Simulation summary

the TiSi(110) surface (Fm-3m, #225) (10.7 Å film) was studied in PBEsol, where its mean density of states in a window of roughly ±0.2 eV centred on EF equals 0.771 states/eV per atom. the TiNbC2(10-10) surface (R-3m, #166) (4.5 Å film) was studied in LDA, where its mean density of states in a window of roughly ±0.2 eV centred on EF equals 0.724 states/eV per atom. Within PBE, the C54 TiGe2(100) surface (6.3 Å film) is found to have a mean density of states in a window of roughly ±0.2 eV centred on EF of 0.910 states/eV per atom. Within WC, the AlB2-type NbB2(11-20) surface (P6/mmm, #191) (7.7 Å film) (remark: doubtful) is found to have a mean density of states in a window of roughly ±0.2 eV centred on EF of 0.247 states/eV per atom. MoB4 (Immm, #71) was studied in LDA, where its mean density of states in a window of roughly ±0.2 eV centred on EF equals 0.084 states/eV per atom. Within PBEsol, CuZr2 (C2/m) is found to have a mean density of states in a window of roughly ±0.2 eV centred on EF of 0.997 states/eV per atom. A sheet of HfTaSe4 (P2/m) (1 layer) was studied in r2SCAN+D3(BJ)-ATM (remark: doubtful), where its mean density of states in a window of roughly ±0.2 eV centred on EF equals 0.379 states/eV per atom. Within LDA, the V2Mn(0001) surface (P-3m1, #164) (5.2 Å film) (remark: doubtful) is found to have a mean density of states in a window of roughly ±0.2 eV centred on EF of 1.305 states/eV per atom.